Computed values

A complex of a substitutional bismuth atom and a lattice vacancy (Bi_Ge–v_Ge) in Ge-I (at the measured lattice, charge -2, spin 1/2, about Cs symmetry, nucleus: Ge with 4 Ge at 2.45 to 2.46 Å, 4.26 Å from the atom with the most spin, mean of 2 alike) was studied in r2SCAN on HSE06 geometries (remark: probably depends on the cell's size; sensitive to the k-mesh), where its spin-up minus spin-down electron count in the atom's Voronoi cell equals 0.018 electrons.

conversion of surface-bound Rh(N,N′-dimethylacetamidinato)(CO)2 into Rh(CH3NC(CH3)NCH2)(CO)2* and an adsorbed H atom on a (111) rhodium surface with 23.5 coadsorbed B atoms per nm² (1.57 nm² cell, Me-amd: N,N'-dimethylacetamidinate) was studied in r2SCAN+rVV10//rev-vdW-DF2 (remark: the same calculation in rev-vdW-DF2 missed its lab check on clean surfaces' barriers; the layer has a lower arrangement that the search missed; the surface itself rearranges; the search may have missed a lower arrangement of the layer; the slab's lower magnetic state isn't used; it binds differently on the clean surface; the clean surface's cell may differ in width), where its transition-state destabilisation relative to the clean surface, both energies referenced to the gas (positive = less stable) equals 0.76 eV.

Within GGA-PBEsol, the band of the bend of OH bonded to Si (mixed with the Si-O stretch of OH bonded to Si; motion of the slab's own bonds; 4 modes per cell) at the reacting site after the step O-SiMe3* + SiCl4 → O-SiCl3* + SiMe3Cl (earlier: SiMe3(NMe2) binds at O-H and loses NMe2 as HNMe2) on α-cristobalite SiO2(101) surface with 4.9 single silanol groups per nm² (1.6 nm² cell) (remark: not checked against measurements; the product may have lower forms; rough, from few k-points) is found to have an absolute IR intensity A per cell (E ∥ surface, both directions summed) of 590 km/mol.

An O atom (in C2H6InO3; bonded to H and O; donating an H bond to O) of the adsorbed product of the step O-InMe2* + O3 → O-InMe(CH2-OOOH)* (earlier: InMe3 binds at O-H and loses Me as CH4) on hydroxylated bixbyite In2O3(111) substrate with 3.4 × 10¹⁴ bridging OH groups/cm² (coverage 0.56 per nm²) was studied in r2SCAN ΔSCF on r2SCAN+rVV10 geometries (remark: not checked against measurements; the product may have lower forms), where its initial-state component of the O 1s binding-energy shift with respect to O bonded to one other O in the free O3 molecule equals -1.48 eV.

the aqueous half-reaction [VOF5]²⁻ + H⁺ + e⁻ ⇌ [VF5(OH)]²⁻ was studied in ωB97M-V/SMD//B3LYP-D4 with no outer waters (remark: this method missed its lab check; the method's mean absolute error on like measurements is 0.49 V), where its E⁰ vs. standard hydrogen electrode equals 1.10 V.

the reaction Ir(C2H4)2(Cp)* → Ir(C2H4)2* + (Cp)* on Ir(111) precovered with 5.0 O per nm² (1.61 nm² cell) was studied in rev-vdW-DF2 (remark: this method missed its lab check on clean surfaces' barriers; the clean surface's value is doubtful; the saddle is mainly another motion than the bond's breaking), where its transition-state destabilisation relative to the clean surface, both energies referenced to the gas (positive = less stable) equals 0.48 eV.

An ordered monolayer of the thiol C7H8S (R-SH → RS* + ½ H2, R = benzyl) on bare NiAl(110) surface (3.46 molecules per nm², 2 per cell) was studied in optB88-vdW on rev-vdW-DF2 geometries (remark: not checked against measurements), where its reaction energy per molecule relative to the uncoated surface and gas-phase molecules (negative = favorable) equals -1.68 eV.

The band of the wag of CH2 bonded to two C (mixed with the bend of CH bonded to two C and Ru; C-C stretch of CH bonded to two C and Ru; one mode per cell) at the reacting site after the step O-H* + Ru(EtCp)(dmpd) → O-Ru(EtCp)* + Hdmpd (dmpd = 2,4-dimethylpentadienyl) on hydroxylated m-HfO2(-111) with 2.3 terminal and 2.3 bridging OH groups per nm² (1.3 nm² cell) was studied in r2SCAN+rVV10 (remark: not checked against measurements; the product may have lower forms), where its infrared intensity per cell for polarization perpendicular to the surface equals 2.8 km/mol.

Within r2SCAN+rVV10, Sc/Cl co-substituted polar orthorhombic ZrO2, Sc at 6.25% of the cation sublattice and Cl at 3.12% of the anion sublattice (stress-free, one quasi-random Zr30Sc2O62Cl2 cell, uniform polarization reversal with the polar and spacer layers swapping roles) is found to have a mean anion displacement relative to the cations of 0.488 Å and a mean effective charge of an anion over its switching displacement of -1.91 e.

An In atom (with a share of the trapped electrons; neighbours O at 2.14, 2.24, 2.24, 2.32 and 2.35 Å; nearest metal In at 2.93 Å; 2.67 Å from the defect) at interstitial H (charge -1; as a hydroxyl; nearest metals In at 2.5 Å, In at 2.7 Å, In at 2.8 Å, Ga at 2.8 Å and Ga at 2.9 Å) in amorphous In-Ga-Zn-O (In:Ga:Zn = 10:1:1) was studied in r2SCAN ΔSCF (remark: not checked against measurements; a learned potential made the glass; it may ionize in a larger cell; metals trap two of the electrons, and in HSE06 such forms are almost never as stable as charge +1; without the cell's charged background, about 0.2 eV higher per unit of positive charge), where its In 3d XPS binding energy shift vs. the mean over In atoms in the defect-free film equals -0.50 eV.

Within PBE0-D3(BJ)//ωB97X-D3(BJ), Al(N(CH3)2)3(g) + H(g) → Al(CH3NCH2)(N(CH3)2)2(g) + H2(g) is found to have a ΔH_rxn at 298 K of -51.0 kJ mol⁻¹.

A complex of carbon substituting for aluminum and zinc substituting for aluminum (C_Al–Zn_Al) in corundum (Al2O3) (charge +2, spin 1, about C1 symmetry, nucleus: O with 3 Al at 1.86 to 2.06 Å, 2.73 Å from the atom with the most spin) was studied in DD-PBE0 on HSE06 geometries, where its ¹⁷O isotropic hyperfine coupling constant equals -28.2 MHz, its electron–nuclear dipolar coupling constant T for ¹⁷O (A∥ = A_iso + 2T) equals -62.1 MHz, its C_Q(¹⁷O) equals -13.2 MHz and its spin-up minus spin-down electron count in the atom's Voronoi cell equals 0.801 electrons.

Within DD-PBE0 on HSE06 geometries, ruthenium substituting for silicon (Ru_Si) in 3C-SiC (F-43m) (3C polytype, charge +1, spin 1/2, about D2d symmetry, nucleus: Ru with 4 C at 1.96 Å, part of the defect and with the most spin) (remark: transition-metal guests' couplings missed their lab check; the orbital term is left out, and may be large) is found to have a ¹⁰¹Ru isotropic hyperfine constant of 42.3 MHz and an axial HFC constant b for Ru-101 (A_parallel = a + 2b) of -28.2 MHz.

Within r²SCAN, a tungsten interstitial (W_i) in ordered Ga0.75Al0.25P (P-43m) (an ordered alloy) is found to have a tungsten Bader net charge at a total defect charge of +3 of 0.91 e, a tungsten Bader net charge at a total defect charge of +2 of 0.67 e, a tungsten Bader net charge at a total defect charge of +1 of 0.50 e and a tungsten Bader net charge at a total defect charge of 0 of 0.33 e.

Within B3LYP-D4/C-PCM, the third transition state in the aqueous cleavage of the Si-P bond of Si(OH)3-PH2 (a cluster model of phosphorus-doped silicon) by water (3 further explicit waters, in pure water, associative path; at this point: H transfer) is found to have a Si–P(leaving group) distance of 3.933 Å and an imaginary-mode frequency ν_i (magnitude) of 134 cm-1.

Within r2SCAN+rVV10, the reaction Zr* + 4 CF3COOH(g) → Zr vacancy holding 4 H + Zr(CF3COO)4(g) at a top Zr atom (originally bonded to 6 O) on unmodified (-111) face of monoclinic-phase ZrO2 (1.33 nm² cell) (remark: this method missed its lab check on which materials etch) is found to have a net reaction energy per atom removed of -1.72 eV.